formula & space group & functional & result \\
\hline
monoclinic Ta$_{2}$NiSe$_{2}$S$_{3}$ & C2/m, #12 & r2SCAN+rVV10 & density 7.53 g/cm³; energy above competing phases 68 meV/atom; cohesive energy 5.45 eV/atom; states at Fermi level 0.38 per eV per atom \\
HgCdO2 & C2/m & r2SCAN+rVV10 & magnetic moment 0.0 μB per atom \\
monoclinic mercury gold sulfide (HgAu$_{2}$S$_{2}$) & C2/c, #15 & HSE & calculated least direct gap 1.84 eV \\
tetragonal Fe$_{4}$Pt$_{3}$Au intermetallic & P4/mmm, #123 & GGA-PBE & formation energy -0.1 eV per atom \\